{"compound": "2H-tungsten(IV) selenide", "system": "Cl substitutional on Se neighboring the Se vacancy (Cl_Se–V_Se), 2H polytype, at the measured lattice, charge +1, C3v symmetry, atom: the defect's Cl, with 3 W as neighbours", "method": "r2SCAN", "on-site force constant along the stiffest axis (all other atoms fixed) [eV/Å²]": 11.0, "self-force constant along the middle principal axis with the rest of the lattice frozen [eV/Å²]": 10.3, "self-force constant along the softest principal axis with the rest of the lattice frozen [eV/Å²]": 10.2}